Computed values

Task: estimate the r²SCAN+rVV10 result for Ti<sub>3</sub>Ni<sub>2</sub> (P4/mmm, tetragonal).
Answer: computed band gap 0.00 eV

Task: estimate the GGA-PBEsol result for La<sub>2</sub>Cu<sub>2</sub>Ga(101) (P4/mbm, tetragonal) (7.0 Å thick).
Answer: computed band gap 0.00 eV